DFT results

[HSE06] KZn₂(BO₃)Cl₂ (space group R32), vacant B site (Va_B): transition level above valence band (-1/-2) = 3.25 eV, transition level below conduction band (-1/-2) = 2.34 eV, transition level above valence band (-2/-3) = 4.74 eV, transition level below conduction band (-2/-3) = 0.85 eV
[r2SCAN with HSE06 band edges] YOF (yttrium oxyfluoride) (space group P2₁/c), substitutional Mg impurity at the Y site (Mg_Y): transition level above valence band (0/-1) = 1.21 eV, transition level below conduction band (0/-1) = 5.45 eV